Computed values

Task: estimate the r2SCAN+rVV10//rev-vdW-DF2 result for H₂* + Cl* → HCl* + H* over Mo(110) at an Cl precoverage of 8.9 per nm² (1.12 nm² cell) (remark: the same calculation in rev-vdW-DF2 missed its lab check on clean surfaces' barriers; the layer rearranges into a higher form than its reference, and a lower one may exist; the barrier may be too high, as the path starts above the reactants' lowest state).
Answer: reverse activation energy relative to the separately adsorbed products 0.83 eV